DFT results

ordered K₂.₅Li₀.₅Sb (space group R3̄m, No. 166) / HSE12 / calculated largest eigenvalue gap in the neighborhood of the Fermi level: 1.373 eV / calculated energy gap between occupied and unoccupied states: 1.373 eV
La2Zn6Ge3 (space group P-62m), Al substituting for Zn (7-fold site), 1 in 18 / BEEF-vdW / electronic density of states near the Fermi level (within about 0.4 eV): 0.255 states/eV per atom
Fe₂Co (space group P6̄m2, No. 187), (112̄0) facet, 3.6 Å thick film / DFT (PBEsol) (remark: doubtful: the cells may differ in a second way, such as a distortion that only some of them made, so their differences needn't come from the stated change) / net spin moment: 2.41 μ_B/atom
MoAl (space group P4/nmm, No. 129), (100) facet, 6.4 Å thick film / WC / calculated band gap: 0.00 eV
B₄As₃P (space group P4̄3m, No. 215) / HSE06 hybrid DFT / median optical transition energy E_med: 6.856 eV / mixing enthalpy with respect to F4̄3m BP and F4̄3m BAs: 11.70 meV atom⁻¹
Ti₄AlSiC₂ (space group P6̄m2, No. 187), (112̄0) facet, 7.6 Å thick film / DFT (PBEsol) / WF: 3.35 eV
BaAg2Al2 (space group P4/nmm), (100) surface, 9.2 Å film / DFT (PBEsol) / calculated band gap: 0.00 eV
Cs₂La₂Bi₂S (space group I4/mmm, No. 139) / HSE06 hybrid DFT / electronic density of states near the Fermi level (within about 0.4 eV): 0.307 states/eV per atom
NaBa₂Ta₃O₉ (space group P3̄m1, No. 164), neutral V_Ta defect (site 1 of 2), 30-atom cell, chemical potentials of the pure elements / rev-vdW-DF2 (remark: doubtful: it includes the strain energy of another functional's geometry) / E_form: 5.65 eV
ordered PbSe₀.₅Te₀.₅ (space group P4/nmm, No. 129), (110) facet, 9.4 Å thick film / HSE06 hybrid DFT / ⟨d_NN⟩: 3.009 angstrom / extent of the slab's atomic coordinates along the surface normal: 6.457 angstrom / minimum distance between any two atoms: 2.929 angstrom
ThRhSb (space group F4̄3m, No. 216), neutral V_Th defect, supercell size: 24 atoms / r2SCAN meta-GGA / average outward displacement of the defect's nearest neighbors: 0.085 angstrom / maximum change in position of a host atom: 0.085 angstrom
W₄Rh₅Zn (space group P4/mmm, No. 123), (101) facet, 5.4 Å thick film / r2SCAN meta-GGA / ⟨d_NN⟩: 2.572 angstrom / extent of the slab's atomic coordinates along the surface normal: 4.719 angstrom / minimum distance between any two atoms: 2.499 angstrom